DFT (r2SCAN) predicts that Hf5Ga6 (space group Cmmm) has an interband ε2 (0.5 eV) of 41, an interband ε2 (0.75 eV) of 34, an interband ε2 (1 eV) of 22, an interband ε2 (1.25 eV) of 22, an interband ε2 (1.5 eV) of 20 and an interband ε2 (2 eV) of 16.